Formula  Space group  System  Method  Result
CsRb2AgO(NO3)F  P321  no spin  DFT-r2SCAN  density ρ 4.09 g/cm^3; cohesive energy (E_coh) 3.50 eV per atom
Re2FePt  #187  -  DFT-r2SCAN  calculated band gap 0.00 eV
KLi3Ti2F12  #149  -  DFT-r2SCAN  E_f -3.38 eV per atom
aluminum orthotantalate  #88  -  DFT-r2SCAN  bulk modulus B0 257 GPa
Tl5Si2  #164  non-spin-polarized  DFT-r2SCAN  atomic volume 28.0 Å^3/atom
CoAuO2  P63/mmc  -  DFT-HSE06  calculated band gap 1.47 eV
Mn3SnC  #221  -  DFT-r2SCAN  G-modulus 61.9 GPa; Young's modulus E 152 GPa
ZrV2O5  #63  -  r2SCAN+U+rVV10  atomic volume 12.3 Å^3/atom